Calculations on the (1 0 0) facet of tetragonal Pd6ZnSi in No. 139 (4.0 Å film) with r2SCAN meta-GGA yield an average nearest-neighbor distance of 2.511 Å, a slab thickness d between the centres of the outermost atoms of 2.955 Å and a separation of the closest pair of atoms of 2.376 Å. With r2SCAN meta-GGA, we obtain for the (10-10) facet of hexagonal VMoSi in No. 189 (23.0 Å film) an average nearest-neighbor distance of 2.461 Å, a slab thickness d between the centres of the outermost atoms of 21.33 Å and a separation of the closest pair of atoms of 2.348 Å. Calculations on the (11-20) facet of hexagonal Be2Hf in No. 191 (11.3 Å film) with r2SCAN meta-GGA yield an average nearest-neighbor distance of 2.325 Å, a slab thickness d between the centres of the outermost atoms of 9.353 Å and a separation of the closest pair of atoms of 2.154 Å. With r2SCAN meta-GGA, we obtain for the (1 0 0) facet of orthorhombic NbWMo4 in No. 35 (9.5 Å film) an average nearest-neighbor distance of 2.581 Å, a slab thickness d between the centres of the outermost atoms of 7.899 Å and a separation of the closest pair of atoms of 2.420 Å. With r2SCAN meta-GGA, we obtain for the (110) surface of LiNbOsSn in F-43m (6.7 Å film) an average nearest-neighbor distance of 2.657 Å, a slab thickness d between the centres of the outermost atoms of 6.269 Å and a separation of the closest pair of atoms of 2.607 Å. Calculations on the (0 1 0) facet of triclinic Ba2Sr2Ca3 in No. 2 (17.0 Å film) with r2SCAN meta-GGA yield an average nearest-neighbor distance of 3.942 Å, a slab thickness d between the centres of the outermost atoms of 15.34 Å and a separation of the closest pair of atoms of 3.744 Å. With r2SCAN meta-GGA, we obtain for the (0 1 0) facet of orthorhombic Ir2Si in No. 62 (8.0 Å film) an average nearest-neighbor distance of 2.403 Å, a slab thickness d between the centres of the outermost atoms of 6.024 Å and a separation of the closest pair of atoms of 2.360 Å. With r2SCAN meta-GGA, we obtain for the (1 0 0) facet of tetragonal YRh2B2C in No. 139 (9.4 Å film) an average nearest-neighbor distance of 1.885 Å, a slab thickness d between the centres of the outermost atoms of 7.611 Å and a separation of the closest pair of atoms of 1.452 Å. Calculations on the (100) surface of AlBiO4 in Cmmm (6.5 Å film) with r2SCAN meta-GGA yield an average nearest-neighbor distance of 1.922 Å, a slab thickness d between the centres of the outermost atoms of 5.836 Å and a separation of the closest pair of atoms of 1.787 Å. With DFT (PBEsol), we obtain for the (11-20) facet of rhombohedral Ba2N in No. 166 (7.9 Å film) an average nearest-neighbor distance of 2.500 Å, a slab thickness d between the centres of the outermost atoms of 6.363 Å and a separation of the closest pair of atoms of 2.485 Å. With HSE06 hybrid DFT, we obtain for the (010) surface of Ga6P5Sb in Cm (5.9 Å film) an average nearest-neighbor distance of 2.323 Å, a slab thickness d between the centres of the outermost atoms of 4.278 Å and a separation of the closest pair of atoms of 2.234 Å. With DFT (PBEsol), we obtain for the (0 1 0) facet of orthorhombic MnFe4Ni in No. 38 (8.5 Å film) an average nearest-neighbor distance of 2.355 Å, a slab thickness d between the centres of the outermost atoms of 7.400 Å and a separation of the closest pair of atoms of 2.246 Å. With r2SCAN meta-GGA, we obtain for the (10-10) facet of hexagonal LaNi3Si2 in No. 194 (6.8 Å film) an average nearest-neighbor distance of 2.372 Å, a slab thickness d between the centres of the outermost atoms of 5.371 Å and a separation of the closest pair of atoms of 2.172 Å. With DFT (PBEsol), we obtain for the (001) surface of GdCrO3 in Pnma (10.5 Å film) (remark: not the ground state) an average nearest-neighbor distance of 2.001 Å, a slab thickness d between the centres of the outermost atoms of 9.592 Å and a separation of the closest pair of atoms of 1.879 Å. Calculations on the (11-20) facet of rhombohedral RbTlI2 in No. 160 (12.3 Å film) with HSE06 hybrid DFT yield an average nearest-neighbor distance of 3.455 Å, a slab thickness d between the centres of the outermost atoms of 9.975 Å and a separation of the closest pair of atoms of 3.354 Å. With HSE06 hybrid DFT, we obtain for the (10-10) facet of trigonal Sr2MgS3 in No. 164 (7.0 Å film) an average nearest-neighbor distance of 2.623 Å, a slab thickness d between the centres of the outermost atoms of 6.090 Å and a separation of the closest pair of atoms of 2.382 Å.